Relaxed structures from a DFT study of Cl at the (20-21)[1-210] symmetric tilt grain boundary in hcp Ru

They can include metastable forms and reference structures, such as a clean host or a free molecule. Learned potentials proposed many of the starting structures, and made any amorphous part.

A bicrystal and its third vector (ClRu131), relaxed in r2SCAN:
132
Lattice="8.1123 0 -0.0001 -4.0562 8.8405 0.0038 -0.0002 0.0107 25.0846" pbc="T T T"
Ru 1.351 1.647 0.003
Ru 6.759 1.647 0.003
Ru -1.354 4.108 1.175
Ru 1.352 4.108 1.175
Ru 4.055 4.104 1.179
Ru -2.706 6.348 1.329
Ru -0.001 6.348 1.329
Ru 2.704 6.348 1.329
Ru -2.706 8.838 2.206
Ru -0.001 8.84 2.206
Ru 2.704 8.838 2.206
Ru -0.001 2.242 2.368
Ru 2.701 2.244 2.373
Ru 5.409 2.244 2.373
Ru -0.001 4.709 3.387
Ru 2.703 4.713 3.389
Ru 5.407 4.713 3.389
Ru -1.351 6.993 3.519
Ru 1.349 6.993 3.519
Ru 4.055 6.995 3.519
Ru -0.001 0.611 4.483
Ru 2.704 0.609 4.483
Ru 5.406 0.609 4.483
Ru 1.356 2.86 4.663
Ru 4.055 2.859 4.662
Ru 6.755 2.86 4.663
Ru -1.349 5.348 5.613
Ru 1.347 5.348 5.613
Ru 4.055 5.345 5.615
Ru -2.703 7.609 5.805
Ru -0.001 7.605 5.812
Ru 2.7 7.609 5.805
Ru 1.351 1.226 6.727
Ru 4.055 1.221 6.731
Ru 6.759 1.226 6.727
Ru -0.001 3.49 6.915
Ru 2.691 3.497 6.937
Ru 5.42 3.497 6.937
Ru -2.704 5.984 7.864
Ru -0.001 5.966 7.899
Ru 2.702 5.984 7.864
Ru -1.352 8.214 8.061
Ru 1.35 8.214 8.061
Ru 4.055 8.223 8.051
Ru 2.714 1.827 9.008
Ru 5.395 1.827 9.008
Ru -0.001 1.853 9.013
Ru -1.385 4.115 9.119
Ru 1.383 4.115 9.118
Ru 4.055 4.116 9.129
Ru 4.055 6.618 10.144
Ru -1.358 6.62 10.182
Ru 1.355 6.619 10.182
Ru -2.697 8.832 10.332
Ru 2.695 8.831 10.331
Ru -0.001 8.812 10.354
Ru 1.403 2.44 11.21
Ru 6.706 2.439 11.21
Ru 4.055 2.479 11.206
Ru 2.789 4.757 11.353
Ru 5.321 4.757 11.353
Cl -0.005 4.246 11.532
Ru -0.002 0.618 12.55
Ru -2.702 7.191 12.537
Ru 2.698 7.191 12.537
Ru 2.705 0.622 12.553
Ru 5.404 0.621 12.553
Ru -0.002 7.214 12.564
Ru 2.694 4.744 13.706
Ru 5.415 4.744 13.706
Ru -0.001 4.775 13.753
Ru 1.355 2.494 13.886
Ru 4.055 2.502 13.88
Ru 6.754 2.493 13.887
Ru 4.055 0.018 14.748
Ru -2.708 8.845 14.751
Ru 2.705 8.845 14.751
Ru -1.358 6.622 14.924
Ru 1.355 6.622 14.924
Ru 4.055 6.602 14.917
Ru 4.055 4.149 15.933
Ru -1.35 4.151 15.926
Ru 1.347 4.151 15.925
Ru -0.002 1.859 16.067
Ru 2.7 1.874 16.066
Ru 5.409 1.874 16.066
Ru 4.055 8.247 17.033
Ru -1.354 8.251 17.032
Ru 1.351 8.251 17.032
Ru -2.706 5.996 17.213
Ru -0.002 6.001 17.213
Ru 2.702 5.996 17.213
Ru -0.002 3.511 18.159
Ru 2.705 3.51 18.165
Ru 5.404 3.51 18.165
Ru 1.349 1.251 18.358
Ru 4.055 1.251 18.359
Ru 6.76 1.251 18.358
Ru -2.706 7.632 19.277
Ru -0.002 7.633 19.277
Ru 2.703 7.632 19.277
Ru -1.353 5.37 19.47
Ru 1.349 5.37 19.469
Ru 4.055 5.37 19.471
Ru 1.349 2.886 20.421
Ru 4.055 2.885 20.421
Ru 6.76 2.886 20.421
Ru -0.002 0.634 20.603
Ru 2.702 0.636 20.602
Ru 5.407 0.636 20.602
Ru -1.352 7.018 21.564
Ru 1.35 7.018 21.564
Ru 4.055 7.017 21.564
Ru -0.001 4.736 21.698
Ru 2.702 4.737 21.698
Ru 5.407 4.737 21.698
Ru -0.001 2.268 22.714
Ru 2.703 2.27 22.715
Ru 5.406 2.27 22.715
Ru 1.351 0.023 22.881
Ru 4.055 0.024 22.882
Ru 6.758 0.023 22.881
Ru -2.706 6.372 23.755
Ru -0.001 6.372 23.753
Ru 2.703 6.372 23.755
Ru -1.353 4.132 23.911
Ru 1.35 4.132 23.911
Ru 4.055 4.134 23.912
Ru 4.055 1.657 25.08
Ru -1.352 8.232 25.084
Ru 1.349 8.232 25.084
Ru 4.055 8.231 25.085
